Simulation summary

- CrNi6Rh2 (space group C2/m): r²SCAN resistivity times mean free path along worst axis 10.2 ×10⁻¹⁶ Ω m², spin polarisation of current -6 %
- Ba$_2$Ni$_3$Ge$_2$ (space group Pmma): r²SCAN interband ε2 (0.5 eV) 46, interband ε2 (0.75 eV) 30, interband ε2 (1 eV) 28, interband ε2 (1.25 eV) 23, interband ε2 (1.5 eV) 22, interband ε2 (2 eV) 14
- Zr$_3$Ru$_2$Ir (space group P4/mmm): r²SCAN mean Bader basin volume (Zr) 12.9 Å³, mean Bader basin volume (Ru) 21.6 Å³, mean Bader basin volume (Ir) 23.0 Å³
- L10 MnAl: r²SCAN largest spin moment within a sphere 3.16 μB [experiment: MnAl (τ, P4/mmm): ordered moment = 1.94 μB (for Mn)]